DFT results

LaNi2O4 in #88, neutral La vacancy (V_La), supercell of 28 atoms by CAM-B3LYP -> calculated largest E_g near the Fermi energy 5.050 eV, calculated energy gap between occupied and unoccupied states 5.050 eV, cell spin magnetic moment 7 Bohr magnetons, highest spin magnetic moment among all atomic sites 0.837 Bohr magnetons
ordered In0.25Ga0.375Al0.375P in #6, Si substituting for Al (Si_Al) (site 2 of 3), 1-in-6 replacement by DFT (PBEsol) (remark: doubtful: the moment doesn't fit the electron count, so bands are partly filled on this k-mesh) -> calculated largest E_g near the Fermi energy 0.765 eV, calculated energy gap between occupied and unoccupied states 0.000 eV
SiO2 in #19, Mg substituting for Si (Mg_Si) (site 2 of 2), 1-in-16 replacement by DFT (PBEsol) -> calculated largest E_g near the Fermi energy 5.080 eV, calculated energy gap between occupied and unoccupied states 0.015 eV; vs expt.: undoped SiO2 (amorphous, fused silica): band gap = 9.0 eV (298 K)
K2LiAs in Cmcm, neutral As-on-Li antisite, 32-atom cell by DD-r2SCANH -> calculated largest E_g near the Fermi energy 1.478 eV, calculated energy gap between occupied and unoccupied states 1.478 eV
Ba2SnTe3 in P-3m1, neutral Te vacancy (next to 6 Ba), 24-atom cell by hybrid DFT (HSE06) -> calculated largest E_g near the Fermi energy 1.656 eV, calculated energy gap between occupied and unoccupied states 0.000 eV
Hf4TiS10 in P-3m1 by HSE06+D3(BJ) -> calculated largest E_g near the Fermi energy 1.250 eV, calculated energy gap between occupied and unoccupied states 1.250 eV
CsNaTiO3 in Cmcm by evGW0@r2SCAN -> calculated largest E_g near the Fermi energy 6.450 eV, calculated energy gap between occupied and unoccupied states 6.450 eV
BaLa2SnO6 in #14, vanadium substituting for Sn, 1-in-4 replacement by RS-DDH -> calculated largest E_g near the Fermi energy 3.924 eV, calculated energy gap between occupied and unoccupied states 3.924 eV, cell spin magnetic moment 1 Bohr magnetons, highest spin magnetic moment among all atomic sites 0.855 Bohr magnetons